We ran LDA (VWN) on tetragonal Co$_2$PdSi$_2$ in P4/mbm (+2.4% biaxial strain in the (100) plane) and found that its average DOS within approximately ±0.2 eV of the Fermi level is 0.570 states/eV per atom.